Calculated properties

formula, space group, system, theory, remark, result
intermetallic Ta6Mo, "I4/mmm, No. 139", "biaxial ε∥ = -3%, (110) plane", PBEsol, -, atomic volume 16.8 Å³/atom
intermetallic NiAu2CuIn2, "P3m1, No. 156", -, RPA@r2SCAN, doubtful: it includes the strain energy of another functional's geometry, enthalpy of formation -0.07 eV per atom
NbMoCr3C2 (niobium molybdenum chromium carbide), "Cm, No. 8", -, r2SCAN, "doubtful: the average over energy may be far from the value at the Fermi level itself, and can even change the other way", "near-Fermi-level density of states (DOS, window half-width ≈ 0.2 eV) 0.582 states/eV per atom"
intermetallic TiAu4, "I4/m, No. 87", "ε = +3% along [110], all other strain components zero", r2SCAN, -, nearest-neighbor distance averaged over all atoms 2.821 Å; minimum first-shell coordination distance d_min of Au 2.815 Å; longest Au bond length in the first coordination shell 3.150 Å